Computed values

crystal; symmetry; system; functional; remark; result
GaAl3P3As(11-20) surface; No. 156; 9.7-Å-thick slab; r2SCAN; -; E_vac − E_VBM 5.84 eV
CdSn2S3; No. 44; -; HSE06; doubtful; calculated E_gap 0.54 eV
Ni2GaGe2; Pmmn; -; r2SCAN; -; "a 4.025 Å; b lattice parameter 4.118 Å; c-axis length 8.402 Å; ρ 7.924 g cm⁻³; mean nearest-neighbor separation 2.449 Å; shortest interatomic contact 2.443 Å"
Mo4ReS9Te; Cm; sheet, 2 layers; rVV10; doubtful; workfunction 4.12 eV
TaNb3W3Mo; No. 160; neutral niobium on the tungsten site (NbW) (next to 1 Mo, 4 Nb, 3 Ta and 6 W), supercell size: 32 atoms; r2SCAN; -; "mean outward relaxation of the nearest neighbours around the defect 0.014 Å; maximum host-atom displacement Δr_max 0.023 Å"
tetragonal ZnV2O4; -; ruthenium replacing vanadium (Ru_V), 1 of 8 replaced; GAM; doubtful: it includes the strain energy of another functional's geometry; substitutional energy 3.52 eV
Sc3Cu2Ga9; No. 12; zirconium replacing scandium (ZrSc) (next to 2 Cu and 10 Ga), 1 of 6 replaced; PBEsol; -; average DOS within approximately ±0.4 eV of the Fermi level 0.324 states/eV per atom
C15 LaPt2; No. 227; gold replacing platinum (AuPt), 1 of 16 replaced; PBEsol; -; average DOS within approximately ±0.4 eV of the Fermi level 0.507 states/eV per atom